Calculated properties

La-doped tetragonal (P42/nmc) HfO2 with La on 6.25% of cation sites and compensating vacancies on 1.56% of O sites, epitaxial constraint: polar phase (111), biaxial strain +2%, orientation of lowest energy for this phase, 1 SQS, Hf30La2O63 by HSE06 on r2SCAN+rVV10 geometries (remark: not checked against measurements; the tetragonal cell is distorted, and is tetragonal only on average) -> highest occupied energy level vs. that of the ferroelectric Pca2_1 film, aligned on the anions 0.09 eV, CBO with respect to the polar Pca21 film, aligned at the anions 0.82 eV
Al3O3N in the amorphous state, reaction Al-O + NH3 → Al-NH2 + H-O of one molecule with one Al-O bond, at one 1.98 Å bond picked for a low transition state, with the attacked Al bonded to 4 O and 1 N, and the leaving O to 3 Al at angles of 89° and 138° to the bond, at the transition state by r2SCAN+rVV10 (remark: a learned potential made the glass; other bonds change too; the attacked bond doesn't fully break; a higher saddle may lie on the way) -> Bader effective charge of the Al being attacked 2.48 e, net Bader charge on the departing O -1.56 e, QTAIM charge of the molecule's N atom -1.69 e, net atomic charge of the transferred H from Bader analysis 0.59 e
volume diffusion of titanium in copper by r²SCAN (remark: this method missed its lab check) -> energy of substitutional Ti above the most favourable Ti configuration there 0.00 eV, relative energy of the substitutional Ti–vacancy pair on Cu sites, referenced to the most stable Ti state there 1.13 eV
transition state of the gas-phase protolysis Ru(acac)2(CO)2 + HCl → Ru(acac)Cl(CO)2 + Hacac, singlet path; Hacac: acetylacetone (enol), acac: acetylacetonate by ωB97X-V -> imaginary frequency magnitude 158 cm-1, Σq_Hirshfeld (atoms of reactant 1) 0.32 e